{"compound": "a free-standing (101) film of 8 cation layers cut from polar orthorhombic (Pca21) HfO2", "system": "polar axis c, with 1 H2O taken up on each face and 1 × (H⁺ taken off on the positive face and H⁺ added on the negative face) per 36 Å² cell", "method": "HSE06 on r²SCAN+rVV10 geometries", "remark": "not checked against measurements; sensitive to the arrangement of H; the k-mesh can miss a band edge", "ionization energy I at the face with positive polarization charge [eV]": 7.01, "ionization potential of the negatively polarized surface [eV]": 7.24, "depth of the conduction band minimum below the vacuum level of the positive polar face [eV]": 1.35, "EA of the negatively polarized surface [eV]": 1.59, "calculated electronic band gap (counting any surface states) [eV]": 5.65}
{"compound": "Ru(EtCp)(dmpd) adsorbed on Ru(0001) precovered with 7.5 O per nm²", "system": "1.59 nm² cell, dmpd: 2,4-dimethylpentadienyl", "method": "r²SCAN+rVV10//rev-vdW-DF2", "remark": "the same calculation in rev-vdW-DF2 missed its lab check on clean surfaces", "adsorption energy, with more negative values meaning stronger binding [eV]": -1.78, "change in adsorption energy relative to the clean surface (positive = weaker binding) [eV]": 0.15}
{"compound": "amorphous indium gallium zinc oxide with an atomic ratio of In:Ga:Zn = 3:1:2", "system": "O atom (bonded to 3 In and 1 Zn; 3.88 Å from the defect) at interstitial H (charge -1; as a hydroxyl; nearest metals Zn at 2.3 Å, In at 2.4 Å, In at 2.7 Å, In at 2.8 Å and In at 3.0 Å)", "method": "r2SCAN", "remark": "such values missed their lab check; a learned potential made the glass; metals trap two of the electrons, and in HSE06 such forms are almost never as stable as charge +1; includes a lasting rearrangement of the glass", "oxygen-17 quadrupolar coupling C_Q [MHz]": -2.09, "asymmetry parameter of the nuclear quadrupole interaction": 0.28}
{"compound": "isolated S⁰–Re⁰ atom pair", "system": "lowest state found, V(r)/(Z_1Z_2e²/4πε_0r)", "method": "scalar-relativistic r²SCAN", "remark": "not checked against measurements; lacks spin-orbit coupling, which matters here", "screening function Φ(R = 1 Å)": 0.00721, "screening function Φ(R = 1.1 Å)": 0.00495, "screening function Φ(R = 1.2 Å)": 0.00338, "screening function Φ(R = 1.3 Å)": 0.00218, "screening function Φ(R = 1.4 Å)": 0.00131, "screening function Φ(R = 1.5 Å)": 0.000695}
{"compound": "gas-phase ion-pair formation e⁻ + Zn(EtCp) → Zn⁺ + EtCp⁻ + e⁻", "method": "B2GP-PLYP-D3(BJ)//ωB97X-D3(BJ)", "remark": "not checked against measurements", "0 K thermochemical limit for the reaction [eV]": 8.20}
{"compound": "gas-phase reaction Zn(SiMe3)Cl → ZnCl + SiMe3", "method": "ωB97M(2)//PBE0-D3(BJ)", "DH_298 (bond dissociation enthalpy) [kJ/mol]": 306.6}
{"compound": "α-cristobalite SiO2(101) with 4.9 single silanols per nm²", "system": "reaction O-H* + GeCl4 → O-GeCl3* + HCl (first ligand exchange), 1.63 nm² cell", "method": "HSE06-D3(BJ)//r²SCAN+rVV10 with a ωB97M-V cluster correction", "remark": "r2SCAN+rVV10 missed its lab check on barriers; a higher saddle may lie on the way", "reaction barrier with respect to the adsorbed initial state [eV]": 0.84, "transition-state energy relative to the separated reactants [eV]": 0.34, "E(TS) − E(adsorbed products) [eV]": 0.90, "largest energy rise from any state to any later state along the reaction coordinate, including product desorption [eV]": 0.84}
{"compound": "step in which adsorbed CH₃ and adsorbed O react to give adsorbed CH₂ and adsorbed OH on Co(0001)", "method": "optB88-vdW//rev-vdW-DF2", "remark": "not checked against measurements", "ΔE_rxn (species adsorbed separately) [eV]": 0.43}
{"compound": "the reaction SiH3Br* → SiH3* + Br* on Si-terminated TiSi(210) (axes b < c < a)", "method": "harmonic transition-state theory on RPBE//rev-vdW-DF2", "remark": "it probably has a faster way to split", "log10 of the forward rate coefficient in s⁻¹ at 200 °C": 12.2, "log10 of the forward rate coefficient in s⁻¹ at 300 °C": 12.3, "log10 of the forward rate coefficient in s⁻¹ at 400 °C": 12.3, "log10 of the backward rate constant in site⁻¹ s⁻¹ at 300 °C and unit coverages": 9.9, "log10 of the reaction probability per gas-surface collision at 300 °C": -0.1}
{"compound": "β-Si₃N₄(0001) (6.0 NH₂/nm², 6.0 NH/nm²)", "system": "Cl atom (in BCl2; bonded to B; one of 2 alike) of the adsorbed product of the step N-H* + BCl3 → N-BCl2* + HCl, surface concentration Γ = 0.67 nm⁻²", "method": "r²SCAN+rVV10", "remark": "the product may have lower forms", "internuclear distance of the chlorine-boron bond [angstrom]": 1.78, "vertical position with respect to the top non-H surface atom prior to adsorption [angstrom]": 2.4}
{"compound": "Al5W", "space_group": "P6322", "system": "interstitial O", "method": "r2SCAN", "Ω_rel (supercell size: 216 sites) [Å3]": 7.1, "shortest defect–Al distance [angstrom]": 1.83}
{"compound": "short-circuited SrRuO₃/BaTiO₃/SrRuO₃ (001) capacitor with a tetragonal P4mm film and RuO₂-terminated electrodes", "system": "t_FE = 17 cation layers, BaO-terminated, cubic perovskite SrRuO₃ strained to the FE lattice, sharp interfaces, single domain", "method": "r²SCAN+rVV10", "remark": "not checked against measurements", "normalized out-of-plane polarization P/P_bulk in the middle of the film [%]": 62}